Calculated properties

Pr3Au6Sn5 in Pmmn, orthorhombic by r2SCAN => volume 23.3 Å³ per atom
Tl2Sc2PaS6 in C2/m, monoclinic by r2SCAN+rVV10 => mean electron mass 2.30 electron masses
Ti2AsTe2 in R-3m, rhombohedral by r2SCAN+rVV10 => bulk modulus 44 GPa
CaCuIn3 in Pnma, orthorhombic by r2SCAN => mean Bader charge (Ca) 1.36 e, mean Bader charge (Cu) -0.53 e, mean Bader charge (In) -0.28 e